| crystal | space group | functional | bandgap of the input band structure (HSE06 with SOC) [eV] |
|---|---|---|---|
| AlInCu2O4 | P-3m1 | r2SCAN's bands fitted to HSE06's (with spin-orbit coupling) | 2.10 |
| ZnHgSeS | R3m | r2SCAN's bands fitted to HSE06's (with spin-orbit coupling) | 1.23 |
| ZnCd2MgO4 | Imma | r2SCAN's bands fitted to HSE06's (with spin-orbit coupling) | 1.92 |
| Zn3LaAs3 | Pnma | r2SCAN's bands fitted to HSE06's (with spin-orbit coupling) | 0.38 |
| Sr2P2Se6 | P2_1/c | r2SCAN's bands fitted to HSE06's (with spin-orbit coupling) | 3.16 |
| InCsI2 | P2_1/c | r2SCAN's bands fitted to HSE06's (with spin-orbit coupling) | 2.33 |
| Pb3As2O8 | C2/c | r2SCAN's bands fitted to HSE06's (with spin-orbit coupling) | 4.07 |
| Cu2ZnGeSe2S2 | Pmn21 | r2SCAN's bands fitted to HSE06's (with spin-orbit coupling) | 1.44 |
| Hg3MgTe4 | P-43m | r2SCAN's bands fitted to HSE06's (with spin-orbit coupling) | 0.48 |
| PbCa3Se4 | Pm-3m | r2SCAN's bands fitted to HSE06's (with spin-orbit coupling) | 0.25 |
| ZnMg2As2 | P3m1 | r2SCAN's bands fitted to HSE06's (with spin-orbit coupling) | 1.07 |
| Be2HgTe3 | Cc | r2SCAN's bands fitted to HSE06's (with spin-orbit coupling) | 1.84 |